Crystal & Space group & Theory & Result \\
\hline
Sr3RuC4 & C2/m & r²SCAN & ε$_{2}$^inter(3 eV) 5.8; ε$_{2}$^inter(5 eV) 4.0 \\
Rh8SbTe2 & Immm & r²SCAN & 4d orbital population per Rh atom (occupied states) 8.4; normalized first moment of the occupied Rh 4d projected density of states about E$_{F}$ -2.65 eV; 5s orbital population per Sb atom (occupied states) 1.5; normalized first moment of the occupied Sb 5s projected density of states about E$_{F}$ -11.03 eV; 5p orbital population per Sb atom (occupied states) 3.1; normalized first moment of the occupied Sb 5p projected density of states about E$_{F}$ -5.23 eV \\